Computed values

PBEsol predicts that the band of the bend of OH bonded to Si (mixed with the Si-O stretch of OH bonded to Si; motion of the slab's own bonds; one mode per cell) at the reacting site before the step O-H* + SiH2I2 → O-SiH2I* + HI on α-cristobalite SiO2(101) surface with 4.9 single silanol groups per nm² (slab model with a cell area of 1.6 nm²) (remark: such values missed their lab check in r2SCAN+rVV10) has a harmonic wavenumber of 991 1/cm.